DFT results

## W(110) (clean surface), (cyclopentadienyl)tris(dimethylamido)hafnium adsorbed on a full inhibitor layer of pyridine (bound by pyridine → C5H4N* + ½ H2; 4.7 per nm²), 1.48 nm² surface unit cell
transition-state theory on r²SCAN+rVV10 results
remark: not checked against measurements; with estimated vibrations
lg(k_des/s⁻¹), molecular desorption, T = 150 °C: 12.0

## α-Al2O3 (R-3c), Ge on Al's site next to a vacancy of Al, charge +1, spin 3/2, about C3 symmetry, nucleus: O with 4 Al at 1.84 to 2.02 Å, 2.74 Å from the atom with the most spin, mean of 3 alike
HSE06 results
remark: a state with opposed spins is lower; the ground state is unsure
oxygen-17 hyperfine interaction tensor eigenvalue closest to zero: 0.04 MHz
intermediate-magnitude principal value of the ¹⁷O hyperfine tensor: 0.54 MHz
principal component of A(¹⁷O) with the largest absolute value: -3.14 MHz
core correction A1c to the ¹⁷O Fermi-contact hyperfine coupling: 0.95 MHz

## m-hafnium oxide, O-site vacancy, O site, CN = 4 (Hf), d_avg = 2.20 Å, M = 1 μB (q = -1), 2 μB (q = -2)
DD-r²SCAN results
remark: the spin is unsure; from an extrapolated curve; such barriers missed their lab check, and real ones can be far lower
classical electron trapping barrier from configuration-coordinate potential energy curves, defect charge -1 before capture: 0.03 eV
Marcus barrier height for electron trapping at the defect with charge -1: 0.03 eV

## amorphous In-Ga-Zn oxide (In:Ga:Zn = 1:3:6), O atom (bonded to 2 In and 1 Zn; 3.05 Å from the defect) at interstitial H (charge -1; as a hydroxyl; nearest metals Ga at 2.4 Å, Zn at 2.6 Å, In at 2.7 Å, In at 2.7 Å and Zn at 3.0 Å)
HSE06 on r²SCAN geometries results
remark: such values missed their lab check; a learned potential made the glass; metals trap two of the electrons, and in HSE06 such forms are almost never as stable as charge +1; the sign means little, as η is near 1
C_Q(¹⁷O): -4.81 MHz

## freestanding (010)-oriented antipolar Pbca Hf0.5Zr0.5O2 thin film with a thickness of 2 cation layers, indexed with a = 10.0 Å, b = 5.2 Å, c = 5.1 Å, alternating Hf/Zr layers, no adsorbates
r²SCAN+rVV10 results
remark: not checked against measurements; the film left that phase as it relaxed, and what it became depends on the search
cation interlayer distance d_1,2, counted from the higher-vacuum-level face: 2.317 Å

## Si(100)-(2×1) passivated with one H per dimer atom (two per dimer), etch step H2O2(g) → H2O (near the surface, with no covalent bond to it) + O (on the site's own Si and its neighbour Si), with the surface's Si-Si (the named bond) parted (the first reaction of H2O2 near the Si-Si dimer bond of (*Ge)(*Si)(*SiH)SiH; Ge in place of one of the site's Si neighbours), surface unit cell of 1.18 nm²
r²SCAN+rVV10 results
remark: this method missed its lab check on barriers; another bond may react more easily
barrier height measured from the adsorbed state: 0.74 eV
energy of the TS referenced to the separated reactants: 0.49 eV
Ea,rev: 5.91 eV
max_(i<j) (Ej − Ei) along the reaction path: 0.74 eV

## substitutional W at the Ni site 1.6 Å below the Ni/Si-terminated NiSi(010) surface, axis convention b < a < c
RPBE on rescaled rev-vdW-DF2 geometries results
remark: the same calculation in rev-vdW-DF2 missed its lab check on pure metals
E_sub (W from W(s), Ni to FM Ni(s)): 1.49 eV
segregation energy E_seg with respect to the same type of site at a depth of 5.0 Å (negative if this site is favoured): -0.56 eV

## amorphous In-Zn oxide (In:Zn = 1:3), O atom (bonded to 1 In and 2 Zn; 1.83 Å from the defect) at interstitial H (charge +1; as a hydroxyl; nearest metals Zn at 2.3 Å, In at 2.7 Å, Zn at 2.7 Å, Zn at 2.8 Å and In at 2.8 Å)
r2SCAN results
remark: such values missed their lab check; a learned potential made the glass
C_Q(¹⁷O): 3.72 MHz
asymmetry parameter η of the electric field gradient tensor: 0.89